LAK on r²SCAN geometries run on amorphous InGaZnO4, Ga atom (bonded to 5 O; 3.82 Å from the defect) at interstitial H (charge -1; as H on metal; nearest metals Ga at 1.7 Å, Zn at 1.8 Å, Ga at 2.9 Å, Zn at 2.9 Å and Ga at 3.2 Å) (remark: such values missed their lab check; a learned potential made the glass; usually not the lowest form at this charge) finished: ⁷¹Ga NMR quadrupolar coupling parameter C_Q = 26.8 MHz